{"formula": "reaction Ta((CH3)3CN)(N(CH3)2)* → Ta(N(CH3)2)* + (CH3)3CN* on N-terminated ε-TaN(10-11)", "xc": "rev-vdW-DF2", "remark": "the saddle has no imaginary mode on a rigid slab", "tantalum-nitrogen distance in the activated complex (bond being broken) [Å]": 3.33, "net Bader charge of the adsorbate at the transition state [e]": -0.12, "E_ZPE(TS) − E_ZPE(IS) [eV]": -0.05}
{"formula": "SiH2Cl2 on an amorphous InGaZnO4 film surface with [OH] = 6.9 nm⁻²", "case": "coverage 0.86 per nm², reacted: split into SiH2Cl (on O) and Cl (on Ga), 1 Si-Cl bond opened", "xc": "rev-vdW-DF2//r2SCAN+rVV10", "remark": "not checked against measurements; one small patch, and a learned potential made the glass; the surface is metastable, as it has a lower form; other products may be lower", "energy of reactive adsorption from the gas phase, negative for exothermic adsorption [eV]": -2.01}
{"formula": "Mg/Hf co-substituted wurtzite AlN with cation-site fractions of 8.33% Mg and 8.33% Hf", "case": "(0001) film at +1% biaxial strain, one quasi-random Al40Mg4Hf4N48 cell", "xc": "HSE06 on r2SCAN+rVV10 geometries", "remark": "this method missed its lab check", "computed electronic band gap (counting any defect levels) [eV]": 3.91}
{"formula": "AlCl3 on (2×1) Si0.5Ge0.5(100) with the dimer dangling bonds saturated by chlorine, one Cl per dimer atom", "case": "coverage 0.82 per nm², intact", "xc": "HSE06-D3//r2SCAN+rVV10", "remark": "not checked against measurements; one random arrangement of the alloy; counts from the monomer, though the vapour can be largely dimers", "E_slab+ads − E_slab − E_ads,free [eV]": -0.70}